[RPBE on rescaled PBEsol geometries] Rh [Fm-3m], step along [001] on the (110) surface, unreconstructed, one layer high, from the vicinal (650) surface with terraces 14.7 Å wide (remark: the same calculation in r2SCAN+rVV10 missed its lab check; not converged with the slab's thickness or the k-mesh): step formation energy per period = 237 meV, step formation energy per length = 61.6 meV/Å
[LDA on rescaled PBEsol geometries] copper [Fm-3m, #225], step edge parallel to [1-10] between (110) terraces, no reconstruction, monolayer-high, from the (5 5 -1) vicinal surface with 8.9 Å wide terraces (remark: the same calculation in r2SCAN+rVV10 missed its lab check): step formation energy per period = 9 meV
[DFT-PBEsol] Ti [P63/mmc], open step along [1-100] on the (0001) surface, unreconstructed, one layer high, from the vicinal (11-29) surface with terraces 6.5 Å wide, mean of two alternating steps (remark: the same calculation in r2SCAN+rVV10 missed its lab check): step formation energy per period = 517 meV, step formation energy per length = 102.9 meV/Å